{"formula": "As_S in free-standing monolayer 1T-PtS2", "xc": "rev-vdW-DF2", "remark": "not checked against measurements", "formation energy when neutral (from solid As and α-S) [eV]": 1.24}
{"formula": "Br_S point defect in suspended monolayer 2H-MoS2", "xc": "HSE06", "remark": "not checked against measurements", "formation energy when neutral (from solid Br and α-S) [eV]": 1.75}
{"formula": "Hf on W's site beside a vacancy of S in free-standing monolayer 2H-WS2", "xc": "HSE06", "remark": "not checked against measurements", "formation energy when neutral (from hcp Hf, bcc W and α-S) [eV]": 2.56}
{"formula": "S_Se in free-standing monolayer 1T-HfSe2", "xc": "r²SCAN+rVV10", "remark": "a lower bound, as the guest's own compounds aren't counted; not checked against measurements", "formation energy when neutral (Hf-rich, with S from α-S) [eV]": -2.61, "formation energy when neutral (Se-rich, with S from α-S) [eV]": -0.41}
{"formula": "Ta_Mo point defect in suspended monolayer 2H-MoTe2", "xc": "rev-vdW-DF2", "remark": "a lower bound, as the guest's own compounds aren't counted; not checked against measurements", "formation energy when neutral (Mo-rich, with Ta from bcc Ta) [eV]": -0.07, "formation energy when neutral (Te-rich, with Ta from bcc Ta) [eV]": -0.60}
{"formula": "Si_S in free-standing monolayer 1T-HfS2", "xc": "r²SCAN+rVV10", "remark": "a lower bound, as the guest's own compounds aren't counted; not checked against measurements", "formation energy when neutral (Hf-rich, with Si from diamond-structure Si) [eV]": 2.72, "formation energy when neutral (S-rich, with Si from diamond-structure Si) [eV]": 5.32}
{"formula": "Nb_Zr in free-standing monolayer 1T-ZrSe2", "xc": "HSE06", "remark": "a lower bound, as the guest's own compounds aren't counted; not checked against measurements", "formation energy when neutral (Zr-rich, with Nb from bcc Nb) [eV]": 2.26, "formation energy when neutral (Se-rich, with Nb from bcc Nb) [eV]": -2.44}
{"formula": "Se on S's site in free-standing monolayer GaS", "xc": "r²SCAN+rVV10", "remark": "not checked against measurements", "formation energy when neutral (from solid Se and α-S) [eV]": 0.24}
{"formula": "Fe_Mo point defect in suspended monolayer 2H-MoSe2", "xc": "rev-vdW-DF2", "remark": "not checked against measurements", "formation energy when neutral (from bcc Fe and bcc Mo) [eV]": 2.42}
{"formula": "an adatom of Pd on free-standing monolayer PdSe2 (pentagonal)", "xc": "r²SCAN+rVV10", "remark": "not checked against measurements", "formation energy when neutral (from fcc Pd) [eV]": 1.47, "formation energy when neutral (Se-rich) [eV]": 1.97, "formation energy when neutral (Pd-rich) [eV]": 1.47}
{"formula": "Mg-for-Ga substitution in a freestanding monolayer of GaSe", "xc": "r²SCAN+rVV10", "remark": "a lower bound, as the guest's own compounds aren't counted; not checked against measurements", "formation energy when neutral (Ga-rich, with Mg from hcp Mg) [eV]": 0.20, "formation energy when neutral (Se-rich, with Mg from hcp Mg) [eV]": -1.06}
{"formula": "an adatom of Ni on free-standing monolayer 1T-ZrS2", "xc": "HSE06", "remark": "a hybrid suits the metal reservoir poorly; not checked against measurements", "formation energy when neutral (from fcc Ni) [eV]": 0.20}